First-principles data

added fluorine atom in amorphous TiSi, in one cell, at the highest saddle of the easiest endless path, with nearby atoms Ti 2.10, Ti 2.12, Ti 2.19, Si 2.28 Å away, without zero-point energy; PBEsol on rescaled r2SCAN geometries (remark: not checked against measurements; for H in metallic glasses such barriers are mostly above the measured ones; a learned potential made the glass); Ea for permeation from F2(g) per atom -0.96 eV
tetragonal (P42/nmc) ZrO2 with Y on 6.25% of the cation sites, Si on 3.12% of the cation sites and compensating vacancies on 1.56% of the O sites, stress-free, one quasi-random Zr29Y2SiO63 cell; r2SCAN+rVV10 (remark: not checked against measurements); orientationally averaged ε∞ 4.94
the gas-phase ion-pair formation e⁻ + Rh(CO)(PH3) → Rh(PH3)⁻ + CO⁺ + e⁻; PBE0-D3(BJ)//ωB97X-D3(BJ) (remark: not checked against measurements; a ground state's spin is unsure); thermochemical onset at 0 K 15.45 eV
HCN adsorbed on RhSi(011) (MnP type, b < a < c setting) with Si termination; detailed balance with unit sticking on rev-vdW-DF2 (remark: this method missed its lab check on binding energies); log10 of the rate constant for desorption in s⁻¹ at 200 °C 6.1; log10 of the rate constant for desorption in s⁻¹ at 300 °C 8.0; log10 of the rate constant for desorption in s⁻¹ at 400 °C 9.2